compound, symmetry, functional, result
CsCuMgS2, I-4m2, r²SCAN, V/N 23.7 A^3/atom
ScTi2N3, "P-3m1, No. 164", r²SCAN, "r2SCAN electron-phonon resistivity at 300 K in the lowest-resistivity direction 24.11 μΩ cm; resistivity anisotropy ρ_max/ρ_min (r2SCAN) 1.55; r2SCAN electron-phonon resistivity at 77 K in the Ziman approximation 2.06 μΩ cm; phonon-limited temperature coefficient of resistivity α (r2SCAN, 300 K) 0.448 % per K; Drude momentum relaxation time at T = 300 K calculated with r²SCAN 6.8 fs; Drude plasma frequency calculated with r2SCAN 5.12 eV"